First-principles data

Within r2SCAN, a sheet of In2Ga2SSe3 (Pm) (1 layer) (remark: doubtful: it includes the strain energy of another functional's geometry) is found to have an E_f of -0.68 eV atom⁻¹. Within HSE06, RbAgI2 (I-4m2) is found to have a calculated energy gap of 3.26 eV. Zn-site Ga (Ga_{Zn}) (3-fold site) in Ca3RhZn3 (P-1) (1/12 substitution) was studied in HSE06, where its electronic DOS in a window of about ±0.4 eV centered on the Fermi energy equals 0.500 states/eV per atom. Within TM, a neutral Si vacancy defect (v_{Si}) (site 4 of 5) in ordered Si0.5Ge0.5 (Pmm2) (64-atom host supercell, Ge-rich regime) (remark: doubtful: it includes the strain energy of another functional's geometry) is found to have a defect formation enthalpy ΔH_f of 3.16 eV. Within r2SCAN, CsMoTeO6 (11-20) (P312) (5.4-Å-thick slab) is found to have an average nearest-neighbor distance ⟨d_NN⟩ of 1.964 Å, a film thickness (nucleus to nucleus) of 4.555 Å and a shortest interatomic distance of 1.697 Å. Ba3InO (Pm-3m) was studied in r2SCAN-L, where its electronic DOS in a window of about ±0.4 eV centered on the Fermi energy equals 0.795 states/eV per atom. Within HSE06, Mn2Ga3 (100) (P4/m) (9.0-Å-thick slab) is found to have a vacuum work function of 4.31 eV. Within r2SCAN+rVV10, FeCo4Ga3 (P4/mmm) (remark: doubtful) is found to have a spin polarization around the Fermi energy of 22.59 %. Within PBEsol, Cd2HgTe3 (100) (Imm2) (9.2-Å-thick slab) is found to have a VBM depth below vacuum of 5.14 eV. Within HSE06, Cs2KRhCl6 (110) (Fm-3m) (11.2-Å-thick slab) is found to have a calculated minimum direct band gap of 3.050 eV. Within r2SCAN+SOC, Sr4IrAu (P4/mmm) is found to have an electronic DOS in a window of about ±0.2 eV centered on the Fermi energy of 0.147 states/eV per atom. Within SG4, a neutral Sn vacancy in SnGe3 (Cmcm) (32-atom cell) is found to have an electronic DOS in a window of about ±0.4 eV centered on the Fermi energy of 0.180 states/eV per atom. Within rVV10, Pt-site Cr (Cr_{Pt}) (next to 5 Se and 1 Te) in ordered PtSe1.5Te0.5 (C2/m) (1/12 substitution) is found to have a substitutional energy of -0.09 eV. Within HSE06, Al-site Sn (Sn_{Al}) in Hf3Rh2CuGaAl2 (Cm) (1/6 substitution) (remark: doubtful: the average over energy may be far from the value at the Fermi level itself, and can even change the other way) is found to have an electronic DOS in a window of about ±0.4 eV centered on the Fermi energy of 0.239 states/eV per atom. B2PSb (11-20) (R3m) (5.2-Å-thick slab) was studied in rev-vdW-DF2 (remark: doubtful: it includes the strain energy of another functional's geometry), where its surface formation energy equals 1.34 J/m^2. Br-site Se (Se_{Br}) in Sn3Br2I4 (P-3m1) (doped with 25% selenium) was studied in HSE06 (remark: doubtful), where its total spin magnetic moment of the cell equals 1 μ_B. Ru-site Mo (Mo_{Ru}) in hexagonal perovskite Ba3CaRu2O9 (1/4 substitution) was studied in PBEsol+DMFT (remark: not the ground state), where its largest long-lived d-shell local moment in the paramagnetic state equals 1.633 μ_B and its largest instantaneous d-shell moment m_inst equals 2.169 μ_B. Hf6CuZn5 (001) (Immm) (6.9-Å-thick slab) was studied in PBEsol, where its vacuum work function equals 4.42 eV. A (110) thin film of Sr3Pd2Ge4 (~8 Å thick, indexed on the ordered crystal's axes, outermost Pd replaced by Cu) was studied in PBEsol, where its electronic DOS in a window of about ±0.2 eV centered on the Fermi energy equals 0.578 states/eV per atom. V5Ru2 (C2/m) was studied in PET-OMAD-S (machine-learned potential), where its isotropic shear modulus μ (Hill approximation) equals 92.33 GPa, its Young's modulus E in the Hill approximation equals 243.4 GPa, its Poisson's ratio (Voigt–Reuss–Hill average) equals 0.318, its speed of sound (longitudinal, polycrystalline) equals 6.428 km s⁻¹, its transverse elastic wave velocity in the polycrystal equals 3.319 km s⁻¹ and its elastic Debye temperature θ_D equals 471.4 K. Within r2SCAN+rVV10, a neutral C vacancy defect (v_{C}) in YFeC (P42/mmc) (24-atom cell, chemical potentials of the pure elements) is found to have a defect formation enthalpy ΔH_f of 1.46 eV. Within r2SCAN, Ca2Pd9Sb4 (P-3m1) is found to have an electronic DOS in a window of about ±0.4 eV centered on the Fermi energy of 0.460 states/eV per atom. La2O3 (Pnma) was studied in HSE06, where its E_f equals -3.50 eV atom⁻¹. Experiment gives La2O3 (A-type, P-3m1) a formation enthalpy of -1793.7 kJ/mol (298 K). Within PBEsol, Gd2ZrO5 (Cmcm) is found to have a total magnetic moment per atom of 1.75 Bohr magnetons per atom.